[r2SCAN] Al4Ir2NiPt (P4mm, tetragonal), (1 1 0) face, film thickness 6.2 Å: vacuum work function = 5.01 eV
[vdW-DF3-opt1] Cu3In2 (P-3m1, trigonal), (0001) face, film thickness 21.5 Å: vacuum work function = 4.26 eV
[r2SCAN] Ba3Mg2 (P4/mmm), (101) surface, 8.4 Å film: vacuum work function = 2.62 eV
[r2SCAN] FePPd (P4/nmm, tetragonal), (1 0 0) face, film thickness 10.8 Å: vacuum work function = 4.88 eV
[PBEsol] NbPd (C2/m), (100) surface, 18.1 Å film: vacuum work function = 4.45 eV
[optB88-vdW] Au4HfSc (C2/m, monoclinic), (0 1 0) face, film thickness 8.8 Å: vacuum work function = 4.39 eV
[r2SCAN] NiAs-type cobalt monoantimonide (P63/mmc, hexagonal), (11-20) face, film thickness 3.8 Å: vacuum work function = 4.64 eV
[HSE12s] MnFe2Pt (I4/mmm), (100) surface, 7.2 Å film (remark: not the ground state; doubtful): vacuum work function = 3.80 eV
[vdW-DF-cx] YScAgCu (P4mm), (110) surface, 7.2 Å film: vacuum work function = 2.82 eV
[HSE06] Y3BiTe2 (C2/m), (100) surface, 12.3 Å film (remark: doubtful): vacuum work function = 3.16 eV
[HSE06] Hf2Te3 (R-3, rhombohedral), (11-20) face, film thickness 10.3 Å: vacuum work function = 4.52 eV
[HSE06] MoTi5 (P-1, triclinic), (1 1 0) face, film thickness 5.3 Å: vacuum work function = 3.83 eV
[HSEsol] C4NbZr4, (001)-oriented slab, around 9 Å in thickness, indices relative to the ordered structure's axes, outermost C exchanged for Ge (remark: doubtful: this k-mesh is coarse for a metal): vacuum work function = 4.53 eV
[HSE06] Ag2AlBaSe4 (I222, orthorhombic), (0 1 0) face, film thickness 10.7 Å: vacuum work function = 5.99 eV
[r2SCAN+rVV10] Al2CNb3 (P4132, cubic), (0 0 1) face, film thickness 8.8 Å: vacuum work function = 4.00 eV
[r2SCAN+SOC] ZrInSn (Cmcm), (001) surface, 8.3 Å film: vacuum work function = 4.08 eV
[PBEsol] ScPdAg (Cmcm), (001) surface, 10.7 Å film: vacuum work function = 3.99 eV
[HSE06] In2Ti3, (10-11)-oriented slab, film thickness ~8 Å, {411}-oriented with respect to the parent cubic axes, Al in place of the outermost In (remark: doubtful): vacuum work function = 4.11 eV
[vdW-DF-C09] Co3Ir2Rh (P3m1, trigonal), (11-20) face, film thickness 7.9 Å: vacuum work function = 4.49 eV
[PBEsol] ZrMn6Ge6 (P6/mmm), (10-11) surface, 7.7 Å film: vacuum work function = 4.59 eV
[r2SCAN] CuPtZr4 (I422, tetragonal), (1 0 0) face, film thickness 6.6 Å: vacuum work function = 3.28 eV
[HSE06] CoSn2, (100) film, about 13 Å thick: vacuum work function = 4.35 eV
[PBEsol+SOC] half-Heusler DyPtSb, (1 1 0) face, film thickness 4.6 Å: vacuum work function = 3.47 eV
[LDA] Sc2Y3, (001)-oriented slab, approximately 8 Å in thickness, {11-21}-oriented in the parent hexagonal frame, lanthanum in place of the outermost scandium: vacuum work function = 3.03 eV